Simulation summary

Formula & Symmetry & Functional & Result \\
\hline
Sr2N & P-3m1 & r2SCAN+rVV10 & Re ε_r at 633 nm wavelength 5.6; ε″(633 nm) 3.5 \\
Hg2RhF8 & P-1 & r²SCAN & Rh local moment 0.57 μ_B \\